Q: What does TASK give for an O monovacancy near the interface of ZnO(11-20) capped with amorphous Al2O3 (d = 1.3 Å from interface 2 into a-Al2O3, first shell 2 Al / 1 Zn) (remark: one site in one model; shallow levels aren't counted; a lower structure may be missing)?
A: The charge state with the lowest formation energy at every Fermi level in the ZnO gap is 2 e.